| Compound | Space group | System | Functional | Result | experimental value |
|---|---|---|---|---|---|
| BaCa7Sn16O40 | Cm | no spin | DFT-HSE06 | density 5.39 g/cm³ | - |
| CaRuO4 | I41/a | - | DFT-r2SCAN | density 4.41 g/cm³; energy above competing phases 25 meV/atom; cohesive energy 5.07 eV/atom | - |
| In2GeSe4 | C2/m | - | DFT-r2SCAN | density 5.78 g/cm³; energy above competing phases 80 meV/atom; cohesive energy 3.18 eV/atom | - |
| tetragonal Ta₂CrB₂ | P4/mbm | - | DFT-PBEsol | density 12.99 g/cm³; energy above competing phases -49 meV/atom; states at Fermi level 0.27 per eV per atom | - |
| cubic ordered Ga₀.₂₅Al₀.₇₅As | P4̄3m | - | DFT-r2SCAN | density 4.09 g/cm³; energy above competing phases 3 meV/atom; cohesive energy 3.72 eV/atom | - |
| monoclinic Zr₂Cu | C2/m | - | DFT-r2SCAN | density 6.99 g/cm³; energy above competing phases 45 meV/atom; cohesive energy 5.17 eV/atom; states at Fermi level 0.93 per eV per atom | - |
| BaSnO2 | Pmmn | - | r2SCAN+rVV10 | density 5.04 g/cm³; energy above competing phases 226 meV/atom; cohesive energy 4.98 eV/atom | - |
| ReO3-type aluminium trifluoride | - | - | DFT-r2SCAN | density 3.00 g/cm³; energy above competing phases 10 meV/atom; cohesive energy 5.42 eV/atom | AlF3 (R-3c): cohesive energy 5.35 eV per atom (heats of formation); AlF3 (trigonal, R-3c): density 3.1 g/cm³ |
| orthorhombic strontium zirconium trioxide | Pnma | non-spin-polarized | DFT-r2SCAN | density 5.42 g/cm³; cohesive energy 6.79 eV/atom | SrZrO3 (Pnma): density 5.48 g/cm³ |
| rhombohedral Na₂Au₃Zn | R3̄m | - | r2SCAN+rVV10 | density 10.29 g/cm³; energy above competing phases -38 meV/atom; cohesive energy 2.91 eV/atom; states at Fermi level 0.24 per eV per atom | - |
| tetragonal iron monoxide | I4̄m2 | - | r2SCAN+U | density 4.98 g/cm³; energy above competing phases 69 meV/atom | FeO (wuestite, Fm-3m): density 6 g/cm³ |
| orthorhombic TlSc₄S₆ | Cmcm | - | r2SCAN+rVV10 | density 4.20 g/cm³; energy above competing phases 80 meV/atom; cohesive energy 5.36 eV/atom; states at Fermi level 0.26 per eV per atom | - |
| monoclinic Ni₄AlGe₃ | Cm | - | DFT-r2SCAN | density 7.57 g/cm³; energy above competing phases 51 meV/atom; cohesive energy 4.55 eV/atom; states at Fermi level 0.46 per eV per atom | - |
| hexagonal Th₅NiBi₃ | P6₃/mcm | - | DFT-r2SCAN | density 11.68 g/cm³; energy above competing phases -22 meV/atom; cohesive energy 5.19 eV/atom; states at Fermi level 0.93 per eV per atom | - |
| Ag2AuBr6 | P-1 | - | r2SCAN+rVV10 | density 5.60 g/cm³; energy above competing phases 54 meV/atom; cohesive energy 2.36 eV/atom | - |
| hexagonal BaPt₅ | P6/mmm | - | r2SCAN+rVV10 | density 16.12 g/cm³; energy above competing phases -107 meV/atom; cohesive energy 6.02 eV/atom; states at Fermi level 0.49 per eV per atom | density 16.21 g/cm³ (CaCu5 type, X-ray density, X-ray powder diffraction) |